MGGAC predicts that GePRu2Y (space group I4mm) has an electronic DOS in a window of about ±0.4 eV centered on the Fermi energy of 0.352 states/eV per atom.
r2SCAN+rVV10 predicts that a neutral vacancy on the palladium sublattice in CoNi9Pd2 (space group P4/mmm) (48 atoms/cell) has an electronic DOS in a window of about ±0.4 eV centered on the Fermi energy of 1.072 states/eV per atom, a spin polarisation near the Fermi level of -73.15 %, a total spin magnetic moment of the cell of 38.53 μB and a largest on-site spin moment of 2.130 μB.
vdW-DF3-opt1 predicts that a neutral vacancy on the nitrogen sublattice in N2NbTa (space group P-3m1) (36 atoms/cell) has an electronic DOS in a window of about ±0.4 eV centered on the Fermi energy of 0.382 states/eV per atom.
r2SCAN+SOC predicts that substitutional magnesium on the indium site (next to 4 Ag and 6 Au) in Ag2Au3In3 (space group C2/m) (1 out of 9) has an electronic DOS in a window of about ±0.4 eV centered on the Fermi energy of 0.284 states/eV per atom.
HSE06 hybrid DFT predicts that a neutral Cu vacancy in Pd2CuSn (space group P4/mmm) (32-atom cell) has an electronic DOS in a window of about ±0.4 eV centered on the Fermi energy of 0.276 states/eV per atom.
DFT (PBEsol) predicts that substitutional tin on the iron site in L12 Fe3Pt (1 out of 24) has an electronic DOS in a window of about ±0.4 eV centered on the Fermi energy of 1.167 states/eV per atom, a spin polarisation near the Fermi level of -25.13 %, a total spin magnetic moment of the cell of 60.38 μB and a largest on-site spin moment of 2.710 μB.
r2SCAN+SOC predicts that substitutional zirconium on the thorium site (8-fold site) in Pb3Th5 (space group P6_3/mcm) (1 out of 20) has an electronic DOS in a window of about ±0.4 eV centered on the Fermi energy of 0.789 states/eV per atom.
r2SCAN meta-GGA gives Cu3Mg2Pd3 (space group Pmmm) an electronic DOS in a window of about ±0.4 eV centered on the Fermi energy of 0.236 states/eV per atom.
DFT (PBEsol) gives a neutral vacancy on the titanium sublattice in Al3RuTi2 (space group P6_3/mmc) (36 atoms/cell) an electronic DOS in a window of about ±0.4 eV centered on the Fermi energy of 0.861 states/eV per atom.
rMS-RPBEl gives Cd substituting for Au in Pt3Au2 (space group P-3m1) (1 in 14) an electronic DOS in a window of about ±0.4 eV centered on the Fermi energy of 0.915 states/eV per atom.
r2SCAN meta-GGA predicts that substitutional lithium on the copper site (7-fold site) in Cu3Ge2Sr (space group P6_3/mmc) (1 out of 18) has an electronic DOS in a window of about ±0.4 eV centered on the Fermi energy of 0.379 states/eV per atom.
DFT-LDA predicts that C2SbSc4Te (space group P-6m2) has an electronic DOS in a window of about ±0.4 eV centered on the Fermi energy of 0.340 states/eV per atom.
r2SCAN meta-GGA gives CoMo2NiRh4 (space group Ima2) an electronic DOS in a window of about ±0.4 eV centered on the Fermi energy of 0.768 states/eV per atom, a spin polarisation near the Fermi level of -5.77 %, a largest on-site spin moment of 1.641 μB and a formation energy referenced to the Amm2 phases of MoRh2Co and MoRh2Ni of 4.882 meV per atom.
HSE06+D3(BJ) predicts that substitutional scandium on the hafnium site in HfTe2 (space group P6_3mc) (1 out of 8) has an electronic DOS in a window of about ±0.4 eV centered on the Fermi energy of 0.154 states/eV per atom.
DFT (PBEsol) gives CoFe2Ni2Pd2 (space group Pm) an electronic DOS in a window of about ±0.4 eV centered on the Fermi energy of 1.122 states/eV per atom, a spin polarisation near the Fermi level of -57.98 %, a largest on-site spin moment of 2.768 μB and a formation energy referenced to the R3m phases of Ni2Fe2Co3 and Ni2Fe2Pd3 of 23.37 meV per atom.
r2SCAN meta-GGA predicts that SiSn (space group Cm) has an electronic DOS in a window of about ±0.4 eV centered on the Fermi energy of 0.065 states/eV per atom.
MN15-L gives substitutional antimony on the nickel site (site 1 of 2) in CaNi4O8 (space group R-3m) (Sb doping level: 25%) an electronic DOS in a window of about ±0.4 eV centered on the Fermi energy of 0.092 states/eV per atom, a spin polarisation near the Fermi level of 95.08 %, a total spin magnetic moment of the cell of 3 μB and a largest on-site spin moment of 0.870 μB.
r2SCAN meta-GGA predicts that Pd6SiY2 (space group R-3m) has an electronic DOS in a window of about ±0.4 eV centered on the Fermi energy of 0.354 states/eV per atom.
HSE06 hybrid DFT gives Ni substituting for Pt in Ra2ScPtO6 (space group Fm-3m) (1 in 4) (remark: doubtful: the cells may be in different spin or electronic states, so their differences needn't come from the stated change) an electronic DOS in a window of about ±0.4 eV centered on the Fermi energy of 0.177 states/eV per atom.
DFT (PBEsol) predicts that substitutional silver on the bismuth site (next to 1 Bi and 3 Pd) in Bi8Pd3Pt (space group R-3) (1 out of 16) has an electronic DOS in a window of about ±0.4 eV centered on the Fermi energy of 0.467 states/eV per atom.
r2SCAN-L predicts that BaZnGa2Al (space group I-4m2) has an electronic DOS in a window of about ±0.4 eV centered on the Fermi energy of 0.338 states/eV per atom.
DFT (PBEsol) predicts that substitutional gold on the iridium site (next to 3 In and 6 Y) in In4Ir2Y3 (space group P-6) (Au doping level: 25%) has an electronic DOS in a window of about ±0.4 eV centered on the Fermi energy of 0.512 states/eV per atom.
r2SCAN+SOC gives a neutral magnesium antisite on the indium site in In4Mg5Pd4 (space group P-1) (26 atoms/cell) (remark: doubtful) an electronic DOS in a window of about ±0.4 eV centered on the Fermi energy of 0.255 states/eV per atom.
r2SCAN+rVV10 gives HfPdTe4 (space group P-3m1) (remark: doubtful) an electronic DOS in a window of about ±0.4 eV centered on the Fermi energy of 0.347 states/eV per atom.
DFT (PBEsol) predicts that substitutional hafnium on the zirconium site (site 2 of 3) in As2Sb2TiZr3 (space group P3m1) (1 out of 12) has an electronic DOS in a window of about ±0.4 eV centered on the Fermi energy of 0.358 states/eV per atom.
r2SCAN meta-GGA predicts that CdSn2ZnTe4 (space group P-1) has an electronic DOS in a window of about ±0.4 eV centered on the Fermi energy of 0.253 states/eV per atom.
MN12-L gives AgTa7 (space group Im-3m) an electronic DOS in a window of about ±0.4 eV centered on the Fermi energy of 1.021 states/eV per atom.
r2SCAN+D3(BJ)-ATM+SOC gives a neutral aluminum antisite on the hafnium site (site 2 of 5) in Al3Hf12Zr (space group P4/mmm) (32 atoms/cell) an electronic DOS in a window of about ±0.4 eV centered on the Fermi energy of 0.931 states/eV per atom.
DFT (PBEsol) gives substitutional nickel on the palladium site in Al3LaPd2 (space group P6/mmm) (1 out of 12) an electronic DOS in a window of about ±0.4 eV centered on the Fermi energy of 0.501 states/eV per atom.
r2SCAN meta-GGA predicts that Sn substituting for Co in PtCoO2 (space group R-3m) (1 in 7) has an electronic DOS in a window of about ±0.4 eV centered on the Fermi energy of 0.353 states/eV per atom.
optPBE-vdW gives substitutional chlorine on the boron site in B2Nb3Ru5 (space group P4/mbm) (1 out of 8) an electronic DOS in a window of about ±0.4 eV centered on the Fermi energy of 0.468 states/eV per atom.
DFT (PBEsol) gives Pt substituting for In in TiAl3-type Pd3In (space group I4/mmm) (1 in 8) an electronic DOS in a window of about ±0.4 eV centered on the Fermi energy of 0.782 states/eV per atom.